ScY2AlN4 (#99), in the ScIn2AlN4 lattice
functional: PBE
mean nearest-neighbor separation: 2.105 angstrom
⟨d⟩ from the Y site to its 6 NNs: 2.324 angstrom